With DFT-PBEsol, we obtain for SiSe2 (space group P21/c) (on the lattice of SiS2) an electron effective mass m* of 0.60 m₀.
With DFT-PBEsol, we obtain for vacancy-ordered double perovskite Rb₂SeBr₆ (space group Fm3̄m) (-1.2% uniaxial strain parallel to [111]) (remark: doubtful) an electron effective mass m* of 0.33 m₀.
With DFT (LDA), we obtain for monoclinic arsenic pentachloride (space group C2/m) (external pressure of 1 GPa) an electron effective mass m* of 0.53 m₀.
Calculations on tetragonal Pb₂HfBaO₆ (space group P4mm) with DFT-PBEsol yield an electron effective mass m* of 0.21 m₀.
With hybrid DFT (HSE06), we obtain for tetragonal SnMgLi₂Te₄ (space group I4̄) (remark: doubtful) an electron effective mass m* of 0.46 m₀.
With mBJ, we obtain for HfGeN2O (space group Cc) (remark: doubtful) an electron effective mass m* of 2.23 m₀.
With DFT-PBEsol, we obtain for Ba2TlNbO6 (space group C2/m) an electron effective mass m* of 0.33 m₀.
Calculations on LaAlTiO5 (space group C2/c) (+1.5% biaxial strain in the (001) plane) with DFT (r2SCAN) yield an electron effective mass m* of 3.16 m₀.
With DFT (r2SCAN), we obtain for orthorhombic UH₂O₄ (space group Cmce) ((100) biaxial strain, ε = +1%) (remark: doubtful) an electron effective mass m* of 4.28 m₀.
With DFT (LDA), we obtain for monoclinic CaOF (space group C2/m) an electron effective mass m* of 1.33 m₀.
Calculations on C4H4Cl2 (space group P-1) with vdW-DF-cx yield an electron effective mass m* of 1.49 m₀.
With DFT (LDA), we obtain for carbon dioxide-I (external pressure of 1 GPa) (remark: doubtful: the pseudopotential, basis or grid may have caused an error) an electron effective mass m* of 4.95 m₀.